* lone Cu adatom on an In-doped Cu(100) surface (1/4 of top-layer sites substituted): transition-state theory on r2SCAN+rVV10 (remark: not checked against measurements; the adatom is metastable, as it's lower once it enters or rearranges the surface; the added element's arrangement is assumed; the prefactor is assumed, and may be tenfold off) single-path rate of place exchange between adatom and surface atom at 25 °C 2.1e+08 s⁻¹, single-path rate of place exchange between adatom and surface atom at 100 °C 1.6e+09 s⁻¹, single-path rate of place exchange between adatom and surface atom at 250 °C 1.7e+10 s⁻¹, single-path rate of place exchange between adatom and surface atom at 400 °C 6.4e+10 s⁻¹